CsTlClBr (P4mm, tetragonal), lead replacing thallium (Pb_Tl), substituted fraction x = 1/8; DFT (PBE) (remark: doubtful); substitution energy: 1.62 eV
tungsten sulfide selenide (C2/m, monoclinic), two-dimensional structure, 1-layer slab; DFT-LDA; E_vac − E_CBM: 3.94 eV
W2B (I4/mcm), Re substituting for W, under -2% of biaxial strain in the (001) plane, 25% Re; TPSS; density of electronic states g(E) within roughly 0.4 eV on either side of the Fermi level: 0.555 states/eV per atom
ordered In₀.₅Ga₀.₅S (P6̄m2, hexagonal), magnesium replacing indium (Mg_In), substituted fraction x = 1/8; revPBE+D3(BJ) (remark: doubtful: the moment doesn't fit the electron count, so bands are partly filled on this k-mesh); total spin moment per cell: 0.555 μB; maximum local spin moment: 0.090 μB
GeSiN₂O (010) surface (Cm, monoclinic), slab thickness = 6.0 Å; DFT (PBE); E_vac − E_VBM: 6.54 eV
Pb₃S₂Se (P3̄m1, trigonal); MACE-MPA-0 (machine-learned potential) (remark: without LO-TO splitting); highest phonon wavenumber at q = 0 (without LO–TO splitting): 258 1/cm
beta-tungsten monoboride (Cmcm, orthorhombic), neutral vacant tungsten site (Va_W), cell size N_atoms = 28; DFT (PBEsol); density of electronic states g(E) within roughly 0.4 eV on either side of the Fermi level: 0.358 states/eV per atom
calcium monosilicide, slab model of the (001) surface, roughly 8 Å in thickness, outermost Ca sites occupied by Ba; DFT (PBEsol); electron work function: 2.14 eV